Computed values

* La2Zr2O5S2 in I4/mmm, at a temperature of 300 K: r2SCAN median group speed of heat-carrying modes in the direction of best heat conduction 2.5 km s⁻¹, median relaxation time of heat-carrying phonons along the highest-κ direction 14 ps
* SrBi2Te4 in R-3m, at 300 K: r2SCAN+rVV10 median speed of the phonons responsible for heat conduction along the hardest heat-flow direction 0.70 km s⁻¹, median phonon lifetime (heat-carrying modes, minimum-κ direction) 37 ps